Calculated properties

transition-state theory on r²SCAN+rVV10 (no better than guessing on published processes) run on bare Pt(111) versus amorphous SiO2 with 4.1 OH per nm², initial uptake of MoCl5 after the inhibitor trimethoxy(propyl)silane (100 Pa; a full layer wherever it stays), precursor at 10 Pa (remark: this method missed its lab check on sticking probabilities; first steps on ideal surfaces, not a film's selectivity; one patch of a glass that a learned potential made; the limits are for a further step that takes 1 s or no time; the slab has a lower form; this approach missed its lab check on selectivity; uptake on Pt(111) is rough; uptake on SiO2 may be too low) finished: lower bound on log10(r_uptake on Pt(111) / r_uptake on SiO2) at 400 °C = 0.4, upper limit of log10(R_Pt(111)/R_SiO2) for uptake at 400 °C = 1.8